Simulation summary

1. CdHgBe3Se5 (Imm2), neutral Se-on-Hg antisite, 50-atom cell, from the pure elements: PBEsol+D3(BJ) (remark: doubtful: it includes the strain energy of another functional's geometry) energy of formation 1.33 eV
2. brucite MgH2O2 (P-3m1), sheet, 1 layer: rev-vdW-DF2 ionization energy 4.66 eV